Simulation summary

| Crystal | Symmetry | System | Theory | Remark | Result |
|---|---|---|---|---|---|
| diamond-cubic germanium | Fd-3m, #227 | substitutional Cr (Cr(Ge)), charge q = 0, 2S = 2 | DFT-r2SCAN | - | Cr self-force constant (same in all directions) 10.3 eV/Å² |
| protonolysis reaction RhCl3(g) + HBr(g) → RhBrCl2(g) + HCl(g) | - | - | ωB97X-D3(BJ) | a ground state's spin is unsure | ΔS_rxn at 298 K and 1 bar 6.5 J/(mol K); ZPE correction to ΔH_rxn 0.9 kJ mol⁻¹ |